Task: estimate the rVV10 result for Hf$_{3}$ZrCl$_{8}$ (R3m, #160).
Answer: ΔE$_{f}$ -1.73 eV/atom

Q: What does CAM-B3LYP+SOC give for BaCa$_{3}$S$_{4}$ (P4/mmm, #123)?
A: The frequency of the lowest Γ-point optical mode (negative values denote imaginary frequencies) is 64.40 cm⁻¹.

Task: estimate the MS-PBEl result for Sn$_{2}$Cd$_{2}$ZnTe$_{5}$ (R3m, #160).
Answer: computed minimum direct band gap 1.123 eV

Q: What does HISS give for MgScSi$_{2}$ (P4/mmm, #123)?
A: The computed VBM–CBM gap is 0.00 eV.